Computed values

compound  symmetry  theory  result
AcRhSiN  P4/nmm  r2SCAN meta-GGA  3p-projected electron count per Si site in the occupied bands 2.2; occupied Si 3p band centre relative to EF -4.27 eV; 2p-projected electron count per N site in the occupied bands 4.0; occupied N 2p band centre relative to EF -3.67 eV
CoTi6N4  Cmcm  r2SCAN meta-GGA  3d-projected electron count per Co site in the occupied bands 7.9; occupied Co 3d band centre relative to EF -2.29 eV; 3d-projected electron count per Ti site in the occupied bands 2.7; occupied Ti 3d band centre relative to EF -3.02 eV; 2p-projected electron count per N site in the occupied bands 4.2; occupied N 2p band centre relative to EF -5.45 eV
GaPSe4  P21/c  r2SCAN+rVV10  4s-projected electron count per Ga site in the occupied bands 1.0; centre of gravity of the occupied Ga 4s states with respect to the top of the valence band -7.30 eV; 4p-projected electron count per Ga site in the occupied bands 1.7; 3p-projected electron count per P site in the occupied bands 3.0; 4p-projected electron count per Se site in the occupied bands 4.3; centre of gravity of the occupied Se 4p states with respect to the top of the valence band -2.60 eV
Fr2AcAgCl6  Fm-3m  r2SCAN+rVV10  4d-projected electron count per Ag site in the occupied bands 9.9; centre of gravity of the occupied Ag 4d states with respect to the top of the valence band -1.53 eV; 6d-projected electron count per Ac site in the occupied bands 1.7; 5f-projected electron count per Ac site in the occupied bands 0.5; centre of gravity of the occupied Ac 5f states with respect to the top of the valence band -2.21 eV; 3p-projected electron count per Cl site in the occupied bands 5.5